1. Zn2MgO3 in I-4m2, no. 119, under biaxial strain of -0.75% in the (110) plane: r²SCAN unit-cell parameter a 3.242 Å, unit cell dimension c 13.46 Å, density 4.768 g/cc, mean nearest-neighbour distance 1.967 Å, shortest bond length from Mg to its first coordination sphere 1.959 Å, longest Mg–neighbour distance in the first coordination sphere 1.959 Å